Q: What does PBE give for rhombohedral Al4NP3 (R3m) (at the lattice parameters of Ga4NP3)?
A: The elastic constant C33 is 194.1 GPa and the elastic constant C44 is 41.81 GPa.

Task: estimate the PBE+D3(BJ) result for monoclinic ZrSnSe4 (zirconium tin selenide) (P2/m).
Answer: volume 25.2 Å³ per atom

Q: What does PBE give for PX-phase lead titanate (ε_biax = -1.5% in the (001) plane)?
A: The hole mass (harmonic mean over directions) is 1.221 m_e, the energy relative to the unstrained cell is 2.107 meV/atom and the mean in-plane stress, positive in tension is -1.250 GPa.

Task: estimate the PET-OMat-S (machine-learned potential) result for SnGeC12 (R3m).
Answer: elastic constant C11 544.1 GPa, elastic constant C12 125.7 GPa, elastic constant C13 39.46 GPa, elastic constant C33 193.3 GPa and elastic constant C44 -248.8 GPa

Q: What does PBEsol give for orthorhombic intermetallic Fe3CoNi8 (Pmmm) (ε_biax = -1.5% in the (100) plane)?
A: The volume is 10.4 Å³ per atom.

Q: What does LDA give for Ag6GaSb (Pmm2)?
A: The density of states within about 0.2 eV of the Fermi level is 0.261 states/eV per atom.

Task: estimate the PBE result for half-Heusler MgPtSb.
Answer: bulk modulus 89 GPa

Q: What does PET-OMAD-S (machine-learned potential) give for TeMoO6 (P4/mmm) (at 6 GPa)?
A: The volume is 13.8 Å³ per atom.